Computed values

With r2SCAN, we obtain for a boron-on-magnesium substitution (B_Mg) in B1 magnesium monoxide (charge state 0, C_3v symmetry) a ⟨d(B–O)⟩ over 3 O neighbors of the defect B of 1.548 Å and a total spin moment m_spin of 1 Bohr magnetons.